Computed values

compound & space group & case & functional & relative energy E$_{rel}$ (reference: R3m structure) [meV atom⁻¹] \\
\hline
wurtzite CSi & - & initialized in the wurtzite phase & DFT (LDA) & 3.02 \\
zinc-blende SZn & F-43m & - & DFT-r2SCAN & -1.07 \\